First-principles data

When strontium copper tungstate [I4/m, #87] is calculated with r²SCAN, the d_NN(W–O) is 1.92 Å, the d_NN(Cu–O) is 1.96 Å and the d_NN(Sr–O) is 2.64 Å.
We ran r²SCAN on Ta5Mn4P4 [I4/m, #87] and found that its atomic volume is 13.6 Å³ per atom.
When In2Se5 [Cc, #9] is calculated with r2SCAN+rVV10, the bulk/shear modulus ratio is 2.10, the longitudinal wave speed c_L is 2.54 km/s, the transverse speed of sound is 1.37 km/s, the Debye sound velocity v_D is 1.53 km/s, the θ_D is 150 K and the κ_min is 0.32 W m-1 K-1.
We ran r2SCAN+U on RbNaNpBr6 [P-31c, #163] and found that its average net Bader charge per Rb atom is 0.88 e, its average net Bader charge per Na atom is 0.88 e, its average net Bader charge per Np atom is 2.20 e and its average net Bader charge per Br atom is -0.66 e.